Calculated properties

- Bi2Te (P4/nmm), on the lattice of Sb2Te: r²SCAN+D3(BJ) electronic density of states near the Fermi level (within about 0.2 eV) 0.538 states/eV per atom
- C4NbV3 (P4/mmm), lattice fixed to that of Ta3NbC4: DFT (PBEsol) electronic density of states near the Fermi level (within about 0.2 eV) 0.657 states/eV per atom
- Co2Ni2GeSi3 (Pm): PW91 electronic density of states near the Fermi level (within about 0.2 eV) 0.369 states/eV per atom
- ordered Zr0.5Ti0.5TaSi2 (Pmm2): r2SCAN meta-GGA electronic density of states near the Fermi level (within about 0.2 eV) 0.449 states/eV per atom
- AgF6Pb (P-1), lattice fixed to that of AgSnF6: PBE+D3(BJ) electronic density of states near the Fermi level (within about 0.2 eV) 0.560 states/eV per atom
- AsGa2N (P3m1), (10-10) plane strained biaxially by +1%: PBE+D3 electronic density of states near the Fermi level (within about 0.2 eV) 0.151 states/eV per atom, avg. Fermi velocity vF 3.926 10⁵ m/s, strain energy 1.903 meV per atom, average in-plane normal stress (+ tensile, − compressive) 1.657 GPa
- HgSn2 (Fm-3m): DFT (PBE) (remark: doubtful) electronic density of states near the Fermi level (within about 0.2 eV) 0.366 states/eV per atom, avg. Fermi velocity vF 7.190 10⁵ m/s
- Se5TaV (I4mm), under an applied pressure of 4.5 GPa: DFT (PBE) electronic density of states near the Fermi level (within about 0.2 eV) 0.627 states/eV per atom, largest single-site spin moment (m_max) 0.000 Bohr magnetons
- GePt3Si3Ti (Pm), +1% [010] uniaxial strain: DFT (PBEsol) electronic density of states near the Fermi level (within about 0.2 eV) 0.543 states/eV per atom
- AlGeO6Si (P2), (001) plane strained biaxially by +0.8%: DFT (PBEsol) electronic density of states near the Fermi level (within about 0.2 eV) 0.733 states/eV per atom
- Co2HfV2 (I4/mmm): DFT (PBE) electronic density of states near the Fermi level (within about 0.2 eV) 0.784 states/eV per atom
- AlTi (P-6m2): DFT-LDA electronic density of states near the Fermi level (within about 0.2 eV) 1.190 states/eV per atom, avg. Fermi velocity vF 3.026 10⁵ m/s
- CoNiC2 (P4/mmm): AM05 electronic density of states near the Fermi level (within about 0.2 eV) 0.734 states/eV per atom, avg. Fermi velocity vF 3.877 10⁵ m/s, spin polarization near EF -25.76 %, largest single-site spin moment (m_max) 0.727 Bohr magnetons
- L10 NiZn: optB88-vdW electronic density of states near the Fermi level (within about 0.2 eV) 0.308 states/eV per atom
- C2TaW (P4/mmm): DFT (PBEsol) electronic density of states near the Fermi level (within about 0.2 eV) 0.391 states/eV per atom, avg. Fermi velocity vF 8.525 10⁵ m/s
- alpha′-Ag3In (Pm-3m), (111) plane strained biaxially by -0.8%: WC (remark: doubtful) electronic density of states near the Fermi level (within about 0.2 eV) 0.316 states/eV per atom
- GeSiTaTi (Pmm2), +2% [010] uniaxial strain: DFT-LDA electronic density of states near the Fermi level (within about 0.2 eV) 0.538 states/eV per atom
- CaPbSn2Se6 (P4/mmm): DFT (PBE) electronic density of states near the Fermi level (within about 0.2 eV) 0.435 states/eV per atom
- Al2NiPt (P4/mmm), [010], [001] shear strain component = +2.25%: r2SCAN meta-GGA electronic density of states near the Fermi level (within about 0.2 eV) 0.363 states/eV per atom, avg. Fermi velocity vF 7.919 10⁵ m/s, strain energy 2.257 meV per atom, τ_shear 2.468 GPa
- rock salt HfN (Fm-3m): DFT (PBE) electronic density of states near the Fermi level (within about 0.2 eV) 0.310 states/eV per atom, avg. Fermi velocity vF 10.70 10⁵ m/s, G_VRH 159.2 GPa, VRH Young's modulus 399.7 GPa, stiffness matrix element C11 593.0 GPa, stiffness matrix element C12 111.1 GPa; vs experiment: shear modulus = 202 GPa (cubic), Young's modulus = 464 GPa (NaCl type), C11 = 679 GPa (rock salt), C12 = 119 GPa (rock salt)
- MoS4Ta, nanosheet, uniaxial strain of +0.5% in the sheet plane, transverse to the shortest primitive vector: DFT (PBE) electronic density of states near the Fermi level (within about 0.2 eV) 0.441 states/eV per atom, strain energy 0.246 meV per atom, σ2D (uniaxial, tensile positive) 0.571 N/m
- bcc Rb, ε = +3% along [001], all other strain components zero: WC electronic density of states near the Fermi level (within about 0.2 eV) 0.892 states/eV per atom, avg. Fermi velocity vF 7.344 10⁵ m/s
- C15 Bi2Rb: PBEsol+D3(BJ) (remark: doubtful: the k-mesh, or the interpolation on it, may be too coarse) electronic density of states near the Fermi level (within about 0.2 eV) 0.652 states/eV per atom
- Y3TiO6 (P-62m), -1% biaxial strain in the (0001) plane: r2SCAN meta-GGA electronic density of states near the Fermi level (within about 0.2 eV) 0.408 states/eV per atom, spin polarization near EF 84.80 %, largest single-site spin moment (m_max) 0.677 Bohr magnetons, strain energy 2.199 meV per atom, average in-plane normal stress (+ tensile, − compressive) -1.731 GPa
- HfZrPtSe6 (P3m1): r2SCAN meta-GGA electronic density of states near the Fermi level (within about 0.2 eV) 0.069 states/eV per atom
- ordered MnS0.5Se0.5 (P3m1): PW91 (remark: not the ground state; doubtful) electronic density of states near the Fermi level (within about 0.2 eV) 0.235 states/eV per atom, spin polarization near EF -32.03 %
- SnSb2S2Te2 (I-4m2): revPBE (remark: doubtful) electronic density of states near the Fermi level (within about 0.2 eV) 0.350 states/eV per atom
- BCCo (P-6m2), under an applied pressure of 1.5 GPa: DFT (PBEsol) electronic density of states near the Fermi level (within about 0.2 eV) 1.032 states/eV per atom, avg. Fermi velocity vF 1.911 10⁵ m/s, spin polarization near EF -86.18 %, largest single-site spin moment (m_max) 1.536 Bohr magnetons
- CSi (Pmm2), (010) plane strained biaxially by +2.4%: TPSS electronic density of states near the Fermi level (within about 0.2 eV) 0.145 states/eV per atom
- PdZr (Pm-3m), lattice fixed to that of TiPd: SCAN electronic density of states near the Fermi level (within about 0.2 eV) 0.913 states/eV per atom, avg. Fermi velocity vF 6.157 10⁵ m/s
- YMo4N5 (P4/mmm), +3% uniaxial strain along [001]: DFT (PBEsol) electronic density of states near the Fermi level (within about 0.2 eV) 0.761 states/eV per atom, strain energy 9.998 meV per atom, tension-positive uniaxial stress 6.157 GPa
- ordered Sn0.6Si0.4 (R3m): DFT (PBEsol) (remark: doubtful) electronic density of states near the Fermi level (within about 0.2 eV) 0.061 states/eV per atom